[r2SCAN] Pd₇MgSb₂As₂ (C2/m): smallest interatomic separation = 2.433 Å
[HSE06] HfCu₂S₂Se (C2/m): smallest interatomic separation = 2.284 Å
[r2SCAN] Sc₆Te₂Se (C2/m): smallest interatomic separation = 2.620 Å
[HSE06] Zr₃Sr₂O₈ (C2/m): smallest interatomic separation = 2.042 Å
[r2SCAN] AgSbTe2 (C2/m): smallest interatomic separation = 2.994 Å
[r2SCAN] AuRbSeS₂ (C2/c): smallest interatomic separation = 2.251 Å
[r2SCAN] Ag2SbF8 (C2/m): smallest interatomic separation = 1.896 Å
[r2SCAN] Bi₂Pd₄Ca₃ (C2/m): smallest interatomic separation = 2.662 Å
[r2SCAN] In₂TeMoO₈ (Cmmm) (remark: doubtful: the cell's symmetry or starting geometry may have kept it from a lower structure): smallest interatomic separation = 1.902 Å
[HSE06] BiAlCa₂O₆ (P2₁/c): smallest interatomic separation = 1.929 Å
[PBEsol] IrSm₂MgO₆ (P2₁/c) (remark: doubtful): smallest interatomic separation = 1.985 Å
[PBEsol] Sn₃Pt₇ (C2/m): smallest interatomic separation = 2.713 Å
[r2SCAN] SnWF₅ (C2/c) (remark: doubtful: the cells may differ in a second way, such as a distortion that only some of them made, so their differences needn't come from the stated change): smallest interatomic separation = 1.948 Å
[r2SCAN] Ni3AgSn2Bi (Cm): smallest interatomic separation = 2.530 Å
[r2SCAN] LaTiO₃ (lanthanum titanium trioxide) (C2/m): smallest interatomic separation = 1.891 Å
[r2SCAN] Mo₃W₄Ta₄ (C2/m): smallest interatomic separation = 2.727 Å